First-principles data

Within GGA-PBEsol, the point defect Rh_Si in eulytite (bismuth orthosilicate) (1 out of 6) is found to have a net spin moment of the cell of 0.999 μB and a largest spin moment on one atom of 0.532 μB.
Within HISS, a (11-20) slab of AuYO2 (space group R-3m, rhombohedral) (film 12.4 angstroms in thickness) is found to have an electron affinity of 1.50 eV.
Within LDA, the point defect Pt_Rh in Ag2RhSr5 (space group P-1, triclinic) (1 out of 4) (remark: doubtful: it includes the strain energy of another functional's geometry) is found to have a substitution energy of -1.24 eV.
A (110) slab of GaNi2V (space group P4/mmm, tetragonal) (film 3.7 angstroms in thickness) was studied in PET-OMat-S (machine-learned potential), where its surface energy equals 1.83 J/m².